First-principles data

[r²SCAN+rVV10] rock-salt ZnO with 8.33% Ga substitution and 4.17% compensating cation vacancies (both per cation site), σ = 0, single SQS configuration, Zn42Ga4O48: mean Bader charge on Zn atoms = 1.34 e, mean Bader charge on Ga atoms = 1.97 e, mean Bader charge on O atoms = -1.33 e
[r²SCAN+rVV10] rock salt ZnO with Li on 25% of the cation sites and Al on 25% of the cation sites, stress-free, one quasi-random Zn24Li12Al12O48 cell: mean Bader charge on Zn atoms = 1.33 e, mean Bader charge on Al atoms = 2.58 e, mean Bader charge on Li atoms = 0.90 e, mean Bader charge on O atoms = -1.54 e
[r²SCAN+rVV10] orthorhombic antipolar ZrO2 (space group No. 61, Pbca) containing zinc on 3.12% of its cation sites and charge-balancing oxygen vacancies on 1.56% of its O sites, -2% biaxial strain relative to the polar phase's (001) plane, lowest-energy orientation for this phase, one Zr31ZnO63 SQS cell: mean Bader charge on Zn atoms = 1.37 e, mean Bader charge on Zr atoms = 2.69 e, mean Bader charge on O atoms = -1.34 e
[r²SCAN+rVV10] wz-Zn0.67Mg0.33O with a cation-site Sr concentration of 16.7%, σ = 0, single SQS configuration, Zn24Mg16Sr8O48: mean Bader charge on Zn atoms = 1.25 e, mean Bader charge on Mg atoms = 1.73 e, mean Bader charge on Sr atoms = 1.53 e, mean Bader charge on O atoms = -1.46 e
[r²SCAN+rVV10] rock-salt ZnO co-doped with 16.7 at.% Li and 16.7 at.% In (cation basis), σ = 0, single SQS configuration, Zn32Li8In8O48: mean Bader charge on Zn atoms = 1.33 e, mean Bader charge on In atoms = 1.92 e, mean Bader charge on Li atoms = 0.90 e, mean Bader charge on O atoms = -1.35 e